DFT results

(101) tetragonal Ti5Te4 surface (space group I4/m, #87), slab thickness = 6.9 Å by r2SCAN -> average nearest-neighbor distance ⟨dNN⟩ 2.667 Å, slab thickness d between the centres of the outermost atoms 5.566 Å, shortest interatomic distance d_min 2.627 Å
(11-20) trigonal KRhSe2 surface (space group P-3m1, #164), slab thickness = 9.6 Å by HSE06 -> average nearest-neighbor distance ⟨dNN⟩ 2.617 Å, slab thickness d between the centres of the outermost atoms 8.845 Å, shortest interatomic distance d_min 2.352 Å
(10-10) hexagonal ScPd2Ga surface (space group P6_3/mmc, #194), slab thickness = 3.7 Å by r2SCAN -> average nearest-neighbor distance ⟨dNN⟩ 2.527 Å, slab thickness d between the centres of the outermost atoms 2.516 Å, shortest interatomic distance d_min 2.509 Å
Au4Cu2Zn3 (space group C2/m), (010) surface, 3.8 Å film by r2SCAN -> average nearest-neighbor distance ⟨dNN⟩ 2.539 Å, slab thickness d between the centres of the outermost atoms 2.966 Å, shortest interatomic distance d_min 2.432 Å
(11-20) hexagonal CaPtP surface (space group P-6m2, #187), slab thickness = 16.1 Å by r2SCAN -> average nearest-neighbor distance ⟨dNN⟩ 2.550 Å, slab thickness d between the centres of the outermost atoms 14.34 Å, shortest interatomic distance d_min 2.255 Å
Ta5W4Zn, film with its surfaces parallel to the (101) planes, approximately 13 Å thick, {510} in cubic notation, with vanadium replacing the outermost tantalum by PBEsol -> average nearest-neighbor distance ⟨dNN⟩ 2.692 Å, out-of-plane distance between the outermost atoms 11.81 Å, first-neighbor distance from a substitutional site to the film's host atoms 2.519 Å
(100) monoclinic Mg2Au2Ag3 surface (space group C2/m, #12), slab thickness = 13.2 Å by r2SCAN -> average nearest-neighbor distance ⟨dNN⟩ 2.780 Å, slab thickness d between the centres of the outermost atoms 12.25 Å, shortest interatomic distance d_min 2.715 Å
(010) monoclinic CaYO2Cl surface (space group C2/m, #12), slab thickness = 3.9 Å by HSE06 -> average nearest-neighbor distance ⟨dNN⟩ 2.259 Å, slab thickness d between the centres of the outermost atoms 2.227 Å, shortest interatomic distance d_min 2.108 Å
PtAg (space group R-3m), (10-11) surface, 7.2 Å film by r2SCAN -> average nearest-neighbor distance ⟨dNN⟩ 2.726 Å, slab thickness d between the centres of the outermost atoms 6.579 Å, shortest interatomic distance d_min 2.673 Å
(11-20) rhombohedral HgSnBi2 surface (space group R-3m, #166), slab thickness = 8.8 Å by r2SCAN -> average nearest-neighbor distance ⟨dNN⟩ 3.000 Å, slab thickness d between the centres of the outermost atoms 7.349 Å, shortest interatomic distance d_min 2.964 Å
(100) tetragonal Hf8Sn surface (space group I4/mmm, #139), slab thickness = 18.9 Å by PBEsol -> average nearest-neighbor distance ⟨dNN⟩ 3.046 Å, slab thickness d between the centres of the outermost atoms 17.11 Å, shortest interatomic distance d_min 2.962 Å
Fe2Si (space group P-62m), (10-10) surface, 16.7 Å film by r2SCAN -> average nearest-neighbor distance ⟨dNN⟩ 2.343 Å, slab thickness d between the centres of the outermost atoms 14.95 Å, shortest interatomic distance d_min 2.261 Å
monoclinic ordered Hf0.5Zr0.5STe (space group P2/m, #10), two-dimensional (2D) nanosheet, number of layers: 1 by r2SCAN+rVV10 -> average nearest-neighbor distance ⟨dNN⟩ 2.654 Å, out-of-plane distance between the outermost atoms 3.762 Å, lattice constant a 3.796 Å, lattice constant b 6.569 Å
Sc3Pd2Zn (space group P4/mmm), (110) surface, 9.3 Å film by r2SCAN -> average nearest-neighbor distance ⟨dNN⟩ 2.758 Å, slab thickness d between the centres of the outermost atoms 7.126 Å, shortest interatomic distance d_min 2.657 Å
In3GaAl2N6 (space group C2), (100) surface, 5.0 Å film by HSE06 -> average nearest-neighbor distance ⟨dNN⟩ 1.888 Å, slab thickness d between the centres of the outermost atoms 3.469 Å, shortest interatomic distance d_min 1.793 Å
MgSn2As2, (11-20) film, about 8 Å thick (on the ordered crystal's own axes), with Zn for the outermost Sn by PBEsol -> average nearest-neighbor distance ⟨dNN⟩ 2.537 Å, out-of-plane distance between the outermost atoms 6.405 Å, first-neighbor distance from a substitutional site to the film's host atoms 2.429 Å